MgCdZn2Se4 [Pmm2] was studied in DFT-r2SCAN, where its average electron effective mass equals 0.14 m₀.